Calculated properties

When C$_{4}$H$_{8}$N$_{10}$O$_{8}$ in P$\bar{1}$ (at 6 GPa) is calculated with r2SCAN+D3(BJ), the theoretical band gap is 2.68 eV.